Simulation summary

Compound	Space group	System	Theory	Remark	Result
tetragonal SrYAg2	#123	constrained to the SrCaAg2 lattice	TPSS	doubtful: the average over energy may be far from the value at the Fermi level itself, and can even change the other way	density of states N(E) averaged over approximately EF ± 0.2 eV 0.866 states/eV per atom
Sc2TiGa	P4/mmm	on the lattice of Sc2HfGa	HSE	-	density of states N(E) averaged over approximately EF ± 0.2 eV 0.756 states/eV per atom; Fermi velocity averaged over the Fermi surface 3.842 10⁵ m/s